Simulation summary

Compound	Space group	System	Method	Result	expt.
Cu2CdSiS3Te	Cm	Bi on the S site (site 1 of 2), on 1 of 12 sublattice sites	DFT (r2SCAN)	lattice constant a 8.108 Å; lattice parameter b 7.928 Å; unit-cell parameter c 6.680 Å; average distance from the impurity site to the 4 nearest atoms 2.667 Å; ΔV_atom/V_atom 3.018 %	-
CoNi	I41/amd	Ir on the Co site, on 1 of 16 sublattice sites	DFT (r2SCAN)	lattice constant a 3.574 Å; unit-cell parameter c 6.751 Å; average distance from the impurity site to the 12 nearest atoms 2.518 Å; ΔV_atom/V_atom 1.444 %	-
In3Al3P5Sb	P3m1	-	DFT (r2SCAN)	lattice constant a 8.168 Å; unit-cell parameter c 20.24 Å	-
Zr3Ga7	C2/m	-	DFT (r2SCAN)	lattice constant a 15.38 Å; lattice parameter b 3.992 Å; unit-cell parameter c 5.776 Å; density 7.238 g/cm3; mean distance to the closest neighbouring atom 2.778 Å; lattice angle β of the conventional cell 99.68 degrees	-
Ni2SnSb	P-6m2	-	DFT (r2SCAN)	lattice constant a 3.939 Å; unit-cell parameter c 5.058 Å; density 8.743 g/cm3; mean distance to the closest neighbouring atom 2.551 Å; shortest interatomic distance 2.501 Å	-
Ti2V2CrC5	R3m	-	DFT-PBEsol	lattice constant a 2.946 Å; unit-cell parameter c 36.07 Å	-
Ba3NiO4	R-3c	La on the Ba site, on 1 of 12 sublattice sites	DFT (r2SCAN)	lattice constant a 7.780 Å; unit-cell parameter c 16.61 Å; average distance from the impurity site to the 7 nearest atoms 2.572 Å; ΔV_atom/V_atom -1.574 %	-
Ti5Mo5Ge3Si3	Cm	Zr on the Ti site (next to 2 Ge, 2 Mo, 3 Si and 4 Ti), on 1 of 10 sublattice sites	DFT (r2SCAN)	lattice constant a 9.135 Å; lattice parameter b 9.111 Å; unit-cell parameter c 7.391 Å; average distance from the impurity site to the 11 nearest atoms 2.873 Å; ΔV_atom/V_atom 1.169 %	-
CaSc4Zn5	P4/mmm	-	DFT (r2SCAN)	lattice constant a 3.383 Å; unit-cell parameter c 16.99 Å; density 4.669 g/cm3; mean distance to the closest neighbouring atom 2.900 Å; shortest interatomic distance 2.839 Å	-
Mg3RhZn8	R3m	Sn on the Zn site (site 3 of 4), doped with 3.12% tin	DFT (r2SCAN)	lattice constant a 5.064 Å; unit-cell parameter c 24.74 Å; average distance from the impurity site to the 12 nearest atoms 2.819 Å; ΔV_atom/V_atom 1.801 %	-
Hf2Ta2C3N	Pmmm	-	DFT (r2SCAN)	lattice constant a 3.219 Å; lattice parameter b 4.482 Å; unit-cell parameter c 6.441 Å	-
YSeF	P4/nmm	-	DFT (r2SCAN)	lattice constant a 3.874 Å; unit-cell parameter c 7.079 Å	-
BaSrHfZrO6	P21	Sc on the Ba site, on 1 of 4 sublattice sites	DFT-PBEsol	lattice constant a 5.833 Å; lattice parameter b 5.797 Å; unit-cell parameter c 8.194 Å; ΔV_atom/V_atom -1.353 %	-
ZrTiNi2Ge2	R3m	Nb on the Zr site, on 1 of 4 sublattice sites	DFT (r2SCAN)	lattice constant a 4.043 Å; unit-cell parameter c 19.86 Å; average distance from the impurity site to the 4 nearest atoms 2.453 Å; ΔV_atom/V_atom -1.085 %	-
orthorhombic SiSe2	-	Mo on the Si site, on 1 of 12 sublattice sites	r²SCAN+D3(BJ)	lattice constant a 5.825 Å; lattice parameter b 9.873 Å; unit-cell parameter c 5.886 Å; average distance from the impurity site to the 4 nearest atoms 2.379 Å; ΔV_atom/V_atom 0.624 %	-
tetradymite (Bi2Te2S)	R-3m	-	r²SCAN+D3(BJ)	lattice constant a 4.255 Å; unit-cell parameter c 30.47 Å	a = 4.238, c = 29.589 Å (tetradymite)
MnPt2Sn4	R-3m	-	DFT (r2SCAN)	lattice constant a 4.374 Å; unit-cell parameter c 27.40 Å; density 10.10 g/cm3; mean distance to the closest neighbouring atom 2.710 Å; shortest interatomic distance 2.643 Å	-
Ba6Mg2In	Fmmm	-	DFT (r2SCAN)	lattice constant a 6.177 Å; lattice parameter b 15.54 Å; unit-cell parameter c 18.56 Å; density 3.680 g/cm3; mean distance to the closest neighbouring atom 3.668 Å; shortest interatomic distance 3.653 Å	-
wolframite-type ScNbO4	P2/c	Ga on the Sc site, on 1 of 4 sublattice sites	hybrid DFT (HSE06)	lattice constant a 4.753 Å; lattice parameter b 5.662 Å; unit-cell parameter c 5.045 Å; average distance from the impurity site to the 6 nearest atoms 2.027 Å; ΔV_atom/V_atom -2.113 %	-
Mn2IrAl	F-43m	-	DFT (r2SCAN)	lattice constant a 6.108 Å; density 9.594 g/cm3; mean distance to the closest neighbouring atom 2.645 Å; shortest interatomic distance 2.645 Å	-
NaTmS2O8	P21/m	-	DFT-PBEsol	lattice constant a 4.675 Å; lattice parameter b 6.868 Å; unit-cell parameter c 9.671 Å; density 4.142 g/cm3; mean distance to the closest neighbouring atom 1.613 Å; lattice angle β of the conventional cell 97.37 degrees	-
SrCaCl4	Cmmm	-	hybrid DFT (HSE06)	lattice constant a 9.300 Å; lattice parameter b 9.333 Å; unit-cell parameter c 4.333 Å; density 2.380 g/cm3; mean distance to the closest neighbouring atom 2.784 Å; avg. distance from Ca to its 6 NNs 2.774 Å	-
CdIn2SnAs4	I-42m	-	DFT (r2SCAN)	lattice constant a 6.129 Å; unit-cell parameter c 12.12 Å; density 5.547 g/cm3; mean distance to the closest neighbouring atom 2.634 Å; avg. distance from As to its 4 NNs 2.644 Å	-
purple plague (AuAl2)	Fm-3m	Sn substituting for Au, 5% Sn	DFT (r2SCAN)	lattice constant a 6.028 Å; average distance from the impurity site to the 8 nearest atoms 2.788 Å; ΔV_atom/V_atom 0.866 %	-
cubic antiperovskite Ca3GeO	-	Nb on the Ca site, on 1 of 21 sublattice sites	hybrid DFT (HSE06)	lattice constant a 4.695 Å; average distance from the impurity site to the 2 nearest atoms 2.317 Å; ΔV_atom/V_atom -1.399 %	-
Bi2Si2O7	C2/m	-	hybrid DFT (HSE06)	lattice constant a 7.068 Å; lattice parameter b 9.350 Å; unit-cell parameter c 4.712 Å; density 6.353 g/cm3; mean distance to the closest neighbouring atom 1.748 Å; lattice angle β of the conventional cell 100.3 degrees	-
CoNiCu3Al5	P4mm	-	DFT (r2SCAN)	lattice constant a 2.907 Å; unit-cell parameter c 14.62 Å	-
In2GaSb3	C2/m	Sn on the Ga site, on 1 of 4 sublattice sites	DFT-PBEsol	lattice constant a 6.054 Å; lattice parameter b 5.966 Å; unit-cell parameter c 17.66 Å; average distance from the impurity site to the 8 nearest atoms 3.187 Å; ΔV_atom/V_atom 2.962 %	-
Y5SnS4	I4/m	-	DFT (r2SCAN)	lattice constant a 8.988 Å; unit-cell parameter c 5.702 Å; density 4.985 g/cm3; mean distance to the closest neighbouring atom 2.785 Å; shortest interatomic distance 2.768 Å	-
LaO	-	(110) film, about 10 Å thick	DFT-PBEsol	lattice constant a 7.400 Å; lattice parameter b 10.46 Å; mean distance to the closest neighbouring atom 2.256 Å; thickness between the outermost atoms 8.863 Å	-
cubic Pt3Al	-	Na on the Al site, on 1 of 8 sublattice sites	DFT (r2SCAN)	lattice constant a 3.896 Å; average distance from the impurity site to the 12 nearest atoms 2.801 Å; ΔV_atom/V_atom 0.558 %	-
monoclinic HfO2	P21/c	Br on the O site (3-fold site), on 1 of 16 sublattice sites	hybrid DFT (HSE06)	lattice constant a 5.239 Å; lattice parameter b 5.303 Å; unit-cell parameter c 5.333 Å; average distance from the impurity site to the 3 nearest atoms 2.554 Å; ΔV_atom/V_atom 4.709 %	-